Computed values

When a Ga atom (bonded to 5 O; 3.71 Å from the defect) at interstitial H (charge -1; as H on metal; nearest metals Zn at 1.7 Å, Zn at 1.7 Å, In at 2.6 Å, Ga at 3.3 Å and Zn at 3.3 Å) in InGaZnO₄ (amorphous) is calculated with LAK on r²SCAN geometries (remark: such values missed their lab check; a learned potential made the glass; usually not the lowest form at this charge), the ⁷¹Ga quadrupolar coupling constant C_Q is 9.6 MHz.